First-principles data

Crystal & Symmetry & Method & Remark & CBM effective mass [m0] \\
\hline
ScGaAl2N4 & No. 65 & TASK & - & 0.56 \\
In3P2As & Imm2 & r2SCAN & - & 0.05 \\
CaCdBr2 & No. 166 & PBEsol & - & 0.40 \\
Ge3Si7 & No. 160 & r2SCAN & - & 0.26 \\
Al4GeO8 & C2/m & PBEsol & - & 0.41 \\
Mg2Cd3SeS4 & No. 8 & PBEsol & - & 0.17 \\
Sn2HfGeAs4 & No. 8 & r2SCAN & - & 0.63 \\
InGa5B2N8 & No. 160 & HISS+SOC & - & 0.45 \\
Cd2Mg2S3Se & No. 160 & SCAN+rVV10 & - & 0.21 \\
Zn4Cd2Te5Se & No. 8 & PBEsol & - & 0.08 \\
Cu2Al2SSe3 & C2 & LDA & - & 0.15 \\
RbMgSbCl6 & P312 & HSE06 & - & 1.27 \\
HgCdSSe & No. 186 & r2SCAN & doubtful: the gap is so narrow that the bands may be inverted & 0.03 \\
In2BP3 & No. 119 & AM05 & doubtful: the gap is so narrow that the bands may be inverted & 0.28 \\
KN3 & No. 123 & MS1 & - & 0.74 \\
CsK2Co3Se6 & C2/m & PBEsol & doubtful & 0.31 \\